Computed values

compound, symmetry, theory, remark, maximum zone-center phonon frequency (no LO-TO splitting) [cm⁻¹]
orthorhombic GeHf₂O₆, #21, MACE-MPA-0+D3(BJ) (machine-learned potential), without LO-TO splitting, 904